Simulation summary

Formula; Space group; System; Functional; Computed band gap [eV]
β-Y2Si2O7; C2/m; (110) surface, 16.1 Å film; HSE06@PBE; 5.98